First-principles data

Formula & System & Theory & Remark & Energy change of the surface reaction, each species adsorbed on its own [eV] \\
\hline
the reaction acac* → CH3C(O)CHC(CH2)O* + H* on Ni(111) & acac: acetylacetonate & r2SCAN+rVV10//rev-vdW-DF2 & not checked against measurements & -0.11 \\
SiHCl3* → SiHCl2* + Cl* on Ir(111) & - & r2SCAN+rVV10//rev-vdW-DF2 & not checked against measurements & -1.64 \\